Task: estimate the r²SCAN result for Re3Sc2V (R-3m) (remark: the magnetic order is undecided).
Answer: maximum magnetic moment on an individual atom 0.21 μ_B, magnetization 0.02 T, magnitude of the spin polarisation P at the Fermi energy 4 % and min(E_non-FM) − EFM 2 meV per magnetic atom

Task: estimate the r²SCAN result for NiSr4Zn3 (Pmm2).
Answer: bulk modulus K 27 GPa

Q: What does r2SCAN+U give for O8Tl2V3 (P4bm)?
A: The ρ is 5.29 g/cm³ and the ΔE vs. competing phases is -16 meV atom⁻¹.

Task: estimate the HSE result for CaGeLi2O4 (I-42m).
Answer: calculated minimum vertical gap between the valence and conduction bands 6.23 eV, calculated Eg (with SOC) 6.21 eV, ρ 3.63 g/cm³ and ΔE vs. competing phases -4 meV atom⁻¹

Task: estimate the the Boltzmann equation for a metal (on r2SCAN's electron-phonon coupling, with PBEsol's spin-orbit correction) result for Ca2NiRhSn2 (Pmc21).
Answer: conduction-electron mean free path at 300 K calculated with r2SCAN plus any correction for spin-orbit interaction 5.1 nm, phonon contribution to the electrical resistivity at 300 K 46.35 μΩ-cm, r2SCAN square-wire resistivity ρ (w = 8 nm, T = 300 K, any SOC correction included) 39.6 μΩ-cm, electron transport relaxation time τtr at 300 K (Drude model, r2SCAN, incl. any SOC correction) 11.1 fs, resistivity along the most resistive direction divided by that along the least resistive (r²SCAN, any spin-orbit correction included) 2.58 and minimum over directions of the phonon-limited resistivity ρ at 300 K (r2SCAN, with SOC correction if any) 27.81 μΩ-cm

Task: estimate the r2SCAN+rVV10 result for CuGa2AsS2 (I-4m2).
Answer: r2SCAN-BTE κl ∥ a at 300 K 12.95 W m-1 K-1, component of the lattice thermal conductivity tensor along b at 300 K (DFT-r2SCAN, BTE) 12.95 W m-1 K-1, r2SCAN BTE lattice thermal conductivity along c at 300 K 8.64 W m-1 K-1, r2SCAN BTE mean free path Λ50 at 50% thermal conductivity accumulation at 300 K 166.6 nm, average lattice thermal conductivity κL at 300 K without isotope scattering (Boltzmann transport equation, r2SCAN) 11.61 W m-1 K-1 and r2SCAN BTE 4ph share of heat-carrying phonon scattering at T = 300 K 13.5 %

Q: What does r²SCAN give for Tb2Fe3Al (P21)?
A: The atomic volume is 17.6 Å^3/atom.

Task: estimate the Boltzmann equation in r2SCAN+rVV10, with Hg's mass set to 112.4 result for Cd2Hg2Te5Zn (C2) (temperature: 300, mass of: Hg, mass: 112.4).
Answer: relative coherence contribution to the lattice thermal conductivity at 300 K (BTE, r2SCAN, one element's mass changed) 10.40 %, relative weight of four-phonon processes in the scattering of heat-conducting phonons at 300 K after changing the mass of one atomic species (r2SCAN Boltzmann transport) 33.5 %, phonon mean free path at 50% cumulative lattice thermal conductivity at 300 K (BTE, r2SCAN, one element's mass changed) 69.3 nm, lattice thermal conductivity along the a axis at 300 K from the Boltzmann transport equation in r2SCAN with the atomic mass of one element changed 1.27 W m-1 K-1, b-axis lattice thermal conductivity at 300 K (BTE, r2SCAN) with the atomic mass of one element changed 1.22 W m-1 K-1 and lattice thermal conductivity along the c axis at 300 K (BTE, r2SCAN, one element's mass modified) 1.23 W m-1 K-1